Calculated properties

Task: estimate the binary-encounter-Bethe (BEB) theory on Hartree-Fock orbitals with an ωB97M-V threshold result for gaseous CClI (name: chloroiodomethylene) (remark: not checked against measurements).
Answer: total ionization cross section at an incident electron energy of 70 eV 9.90 Å², total ionization cross section at an incident electron energy of 100 eV 9.30 Å², total ionization cross section at an incident electron energy of 200 eV 7.00 Å², total ionization cross section at an incident electron energy of 500 eV 3.94 Å² and total ionization cross section at an incident electron energy of 1000 eV 2.35 Å²

Task: estimate the r²SCAN with semicore states result for an O atom (bonded to 1 In, 1 Ga and 1 Zn at 1.83 to 2.10 Å) in amorphous InGaZnO<sub>4</sub> quenched at 3 K/ps (defect-free, quenched sample 7) (remark: such values missed their lab check; a learned potential made the glass).
Answer: oxygen-17 quadrupolar coupling C_Q 4.83 MHz

Task: estimate the PBEsol (partly with r²SCAN force constants) + T-matrix and Boltzmann transport result for Ge<sub>C</sub> in 3C-carborundum (neutral) (remark: the same calculation in r2SCAN missed its lab check; may not be converged in the phonon mesh).
Answer: phononic thermal conductivity at 300 K with 1 × 10¹⁷ defects per cubic centimeter 479 W/m-K, κ<sub>L</sub> at 300 K with 1 × 10¹⁸ defects/cm³ 455 W/m-K, lattice thermal conductivity κ<sub>l</sub> (300 K, 1e19 defects/cm³) 362 W/m-K and 300 K lattice thermal conductivity at a defect density of 1E20 cm-3 200 W/m-K

Task: estimate the LAK on r²SCAN geometries result for an O atom (bonded to 3 Ga; 3.70 Å from the defect) at interstitial H (charge +1; as a hydroxyl; nearest metals Zn at 2.4 Å, In at 2.5 Å, In at 2.7 Å, Ga at 3.0 Å and In at 3.0 Å) in amorphous In-Ga-Zn oxide (In:Ga:Zn = 3:1:2) (remark: such values missed their lab check; a learned potential made the glass).
Answer: oxygen-17 quadrupolar coupling C_Q 5.72 MHz

Task: estimate the CCSD(T)//ωB97X-D3(BJ) result for dissociative electron ionisation of an isolated ZrHF molecule giving neutral ZrF, H⁺ and 2 outgoing electrons (remark: not checked against measurements; a ground state's spin is unsure).
Answer: 0 K thermochemical threshold energy 16.39 eV

Task: estimate the CCSD(T)//ωB97X-D3(BJ) result for the gas-phase dissociation TiCl2(OEt) → TiCl2 + OEt (remark: not checked against measurements; a structure keeps a stray imaginary mode).
Answer: energy required to break the bond at T = 0 K 4.80 eV

Q: What does scalar-relativistic r²SCAN give for a single gas-phase pair of neutral N and Cd atoms (lowest electronic state found, positive if the Cd end is positive)?
A: The dipole moment function μ(R) at R = 0.15 Å is -0.57 D, the dipole moment function μ(R) at R = 0.2 Å is -0.39 D, the dipole moment function μ(R) at R = 0.25 Å is -0.24 D, the dipole moment function μ(R) at R = 0.3 Å is 2.10 D, the dipole moment function μ(R) at R = 0.35 Å is 1.66 D and the dipole moment function μ(R) at R = 0.4 Å is 0.98 D.

Q: What does harmonic transition-state theory on rev-vdW-DF2 give for splitting of chemisorbed AlH<sub>2</sub>I into adsorbed AlH<sub>2</sub> and an iodine adatom on Al-terminated Al<sub>3</sub>Ta(110) (remark: this method missed its lab check on barriers)?
A: The log10 of the forward rate constant in s⁻¹ at 200 °C is 7.9, the log10 of the forward rate constant in s⁻¹ at 300 °C is 8.8, the log10 of the forward rate constant in s⁻¹ at 400 °C is 9.5, the log10 of the reverse rate constant in s⁻¹ at 300 °C, per site at unit coverages is 11.6 and the log10 of the reaction probability per gas-surface collision at 300 °C is 0.0.

Q: What does ωB97M-V/C-PCM//B3LYP-D4 with no outer waters and a literature proton hydration energy give for the aqueous equilibrium [Hf(OH)2(H2O)6]²⁺ + Cl⁻ + H⁺ ⇌ [HfCl(OH)(H2O)6]²⁺ + H2O (remark: not checked against measurements, and ωB97M-V/SMD's mean absolute error on binding constants is 8.1 log units)?
A: The log K<sub>eq</sub> at 25 °C is 1.6.

Q: What does PBE0-D3(BJ)//ωB97X-D3(BJ) give for the gas-phase ion-pair formation e⁻ + Mo(NtBu)(OH)2 → Mo(NtBu)(OH)⁺ + OH⁻ + e⁻ (remark: not checked against measurements; a ground state's spin is unsure)?
A: The 0 K thermochemical threshold energy is 9.38 eV.

Task: estimate the HSE06-D3(BJ)//r²SCAN+rVV10 result for the reaction [C6H6N]* + HfCl4 → Cl* + [C6H6N]HfCl3 at a full inhibitor layer of aniline (bound by aniline + OH* → C6H6N* + H2O; 4.2 per nm²) on OH-covered Cu<sub>2</sub>O(100) (5.6 bridging OH per nm²), a model for native Cu oxide (1.43 nm² cell) (remark: not checked against measurements; from a constrained structure, not a true saddle).
Answer: E<sub>TS</sub> relative to the separated reactants 0.99 eV and barrier height measured from the adsorbed state 1.54 eV

Task: estimate the RPBE result for diffusion of the N vacancy along the (0001) twin boundary in WC-type TaN (remark: not checked against measurements).
Answer: segregation energy relative to the same defect in bulk TaN (negative = favourable) -1.76 eV

Q: What does r²SCAN ΔSCF on r²SCAN+rVV10 geometries give for an N atom (in C12H30HfN3; bonded to 2 C and Hf; one of 3 alike) of the adsorbed product of the step O-H* + Hf(NEt2)4 → O-Hf(NEt2)3* + HNEt2 on hydroxylated α-Al2O3(0001), with 15.3 bridging OH per nm² (coverage 0.73 per nm²) (remark: its lab check passed, but had no case like this; the product may have lower forms)?
A: The N 1s XPS binding energy referred to the vacuum level of the surface before adsorption and calibrated to a single measured peak is 401.09 eV.

Task: estimate the r²SCAN on HSE06 geometries result for a nearest-neighbor B<sub>Si</sub>–P<sub>Si</sub> pair in alpha-quartz silicon(IV) oxide (charge -1, spin 1/2, about C1 symmetry, nucleus: O with 1 P at 1.61 Å and 1 Si at 1.62 Å, 1.61 Å from the atom with the most spin, the lower in isotropic coupling's size of 2 such) (remark: this charge is never the stable one; in a test radical the isotropic part was over 25% off the all-electron value).
Answer: ¹⁷O A<sub>iso</sub> -22.2 MHz and ¹⁷O anisotropic hfi parameter (A∥ − a)/2 -3.14 MHz

Q: What does rev-vdW-DF2//r²SCAN+rVV10 give for the reaction HfCp(NMe2)3 → C11H22HfN3* + H* (by C-H scission; HfCp(NMe2)3 = (cyclopentadienyl)tris(dimethylamido)hafnium) at a full inhibitor layer of diethyl sulfide (bound by Et2S → C4H9S* + ½ H2; 2.7 per nm²) on Cu(111) (clean surface) (1.48 nm² cell) (remark: not checked against measurements; an unconfirmed saddle)?
A: The E<sub>TS</sub> relative to the separated reactants is 0.80 eV, the barrier height measured from the adsorbed state is 1.45 eV and the change in transition-state energy due to the inhibitor (inhibited − uninhibited, most favorable site on each) is 1.15 eV.

Task: estimate the DD-r²SCAN result for As<sub>O</sub> in m-hafnium(IV) oxide (on the O site with 4 Hf neighbours at a mean 2.20 Å, net spin 0 μB at charge +3 and 1 μB at charge +2, in a metastable form at charge +2) (remark: it has rearranged away from the named sites; one charge is never the lowest (negative U); such barriers missed their lab check, and real ones can be far lower).
Answer: non-radiative electron-capture barrier by Marcus theory, starting from charge state +3 0.04 eV